First-principles data

r2SCAN meta-GGA gives monoclinic CuAgZn [No. 12] a resistivity times mean free path along worst axis of 8.66 ×10⁻¹⁶ Ω m².
r2SCAN meta-GGA gives monoclinic AgZn<sub>6</sub>Al<sub>2</sub> [No. 12] a resistivity times mean free path along worst axis of 14.7 ×10⁻¹⁶ Ω m².
r2SCAN meta-GGA gives tetragonal V<sub>3</sub>Mn<sub>2</sub>Rh [No. 123] a resistivity times mean free path along worst axis of 12.4 ×10⁻¹⁶ Ω m² and a spin polarisation of current of -56 %.
r2SCAN meta-GGA predicts that hexagonal Ti<sub>5</sub>Si<sub>3</sub> has a resistivity times mean free path along worst axis of 26.7 ×10⁻¹⁶ Ω m².